## In2GeSiO7 [C2/m], C2/m atomic arrangement with 0% mixed pairs
MACE-MPA-0 (machine-learned potential) results
energy of formation: -2.10 eV/atom

## Zr2CS MAX phase [P63/mmc]
LAK results
remark: doubtful: it includes the strain energy of another functional's geometry
energy of formation: -1.49 eV/atom

## LiAgS [F-43m]
PBEsol results
energy of formation: -0.69 eV/atom

## Cd5S3Se2 [R-3m]
PBEsol results
energy of formation: -0.50 eV/atom

## TiMoSi4 [F222]
PBEsol results
energy of formation: -0.61 eV/atom

## Sr2ZrHfO6 [Amm2]
LDA results
remark: doubtful: it includes the strain energy of another functional's geometry
energy of formation: -3.78 eV/atom

## LiGe2C4 [Amm2]
PBE results
energy of formation: 0.56 eV/atom

## Y2WO6 [Cmce]
PBE results
remark: doubtful: it includes the strain energy of another functional's geometry
energy of formation: -2.91 eV/atom
experimental value: Y2WO6 (P2/c): formation enthalpy -2929 kJ/mol

## CuAlAsCl [R3m]
r2SCAN results
remark: doubtful: it includes the strain energy of another functional's geometry
energy of formation: -0.57 eV/atom

## YIn4N5 [I4/m]
PET-OMAD-S (machine-learned potential) results
energy of formation: -0.26 eV/atom

## SiSSe [P3m1]
r²SCAN+D3(BJ) results
energy of formation: -0.53 eV/atom

## Na2InSn [P6_3/mmc]
PBE+D3(BJ) results
energy of formation: -0.14 eV/atom

## Sm6Co2Ga [Immm]
PBE results
energy of formation: -0.22 eV/atom

## BaCdAlSi2 [P3m1]
PBE+D3(BJ) results
remark: doubtful: it includes the strain energy of another functional's geometry
energy of formation: -0.11 eV/atom

## Ba2MnB2O6 [R-3m]
PBE+U results
energy of formation: -2.96 eV/atom

## CrNbCN [R3m]
PET-OMat-S (machine-learned potential) results
energy of formation: -0.45 eV/atom